Calculated properties

r²SCAN gives NiPd₃Sb₂ (#36) a density of states at the Fermi level of 0.26 per eV per atom.
r²SCAN predicts that Rh₄ZnAl₃ (#139) has a Rh 4d contribution to N(E_F) in states per eV per Rh atom of 0.24, a Zn 3d contribution to N(E_F) in states per eV per Zn atom of 0.009 and an Al 3p contribution to N(E_F) in states per eV per Al atom of 0.088.